Task: estimate the r²SCAN+U+rVV10 result for Ba2VCl6 in P21/c.
Answer: electron effective mass m* 15.00 mₑ

Task: estimate the r2SCAN meta-GGA result for Cu6Ba2As3 in P-62m.
Answer: average interband ε₂ between 800 and 2500 nm 7.1

Task: estimate the r2SCAN meta-GGA result for delafossite CuRhO2 in R-3m.
Answer: in-plane (ab) electron effective mass 0.62 mₑ and electron effective mass along c 0.55 mₑ

Q: What does r²SCAN+rVV10 give for RaIn2Te4 in I422?
A: The electron DOS mass m_de is 0.26 mₑ, the conduction band effective density of states N_c at 300 K is 3.3e+18 cm⁻³, the CB1–CB2 separation is 1.93 eV, the effective mass (holes) is 0.76 mₑ, the effective hole mass for density of states calculations is 1.1 mₑ and the effective density of states in the valence band at 300 K is 2.9e+19 cm⁻³.